Simulation summary

According to hybrid DFT (HSE06), monoclinic (P21/c) HfO2 with Mo on 6.25% of the cation sites and compensating vacancies on 3.12% of the cation sites (stress-free, one quasi-random Hf29Mo2O64 cell) (remark: not checked against measurements) has a shortest axis of the pseudocubic unit cell of 5.122 angstrom, an intermediate pseudocubic lattice constant of 5.166 angstrom and a largest pseudocubic lattice parameter of 5.281 angstrom. At the r2SCAN+rVV10 level, ZrO$_{2}$:Mg (3.12 cat%) in the monoclinic P21/c phase with compensating V_O on 1.56% of sites (polar-phase (001) in-plane lattice, ε$_{∥}$ = -2%, this phase in its lowest-energy epitaxial orientation, single quasirandom Zr$_{31}$MgO$_{63}$ supercell) (remark: not checked against measurements) shows a shortest axis of the pseudocubic unit cell of 4.957 angstrom, an intermediate pseudocubic lattice constant of 5.156 angstrom and a largest pseudocubic lattice parameter of 5.377 angstrom. At the r2SCAN+rVV10 level, tetragonal (P42/nmc) ZrO$_{2}$ co-doped with Gd on 6.25% and Ti on 3.12% of the cation sites, with compensating vacancies on 1.56% of the O sites (relaxed lattice parameters and positions (zero stress), one Zr$_{29}$Gd$_{2}$TiO$_{63}$ SQS, no configurational averaging) (remark: not checked against measurements) shows a shortest axis of the pseudocubic unit cell of 5.105 angstrom, an intermediate pseudocubic lattice constant of 5.105 angstrom and a largest pseudocubic lattice parameter of 5.178 angstrom. At the DFT-PBEsol level, (In, Nb):HfO$_{2}$, antipolar orthorhombic Pbca, In/(all cations) = 12.5%, Nb/(all cations) = 12.5% (relaxed lattice parameters and positions (zero stress), one Hf$_{24}$In$_{4}$Nb$_{4}$O$_{64}$ SQS, no configurational averaging) (remark: not checked against measurements) shows a shortest axis of the pseudocubic unit cell of 4.985 angstrom, an intermediate pseudocubic lattice constant of 5.048 angstrom and a largest pseudocubic lattice parameter of 5.213 angstrom.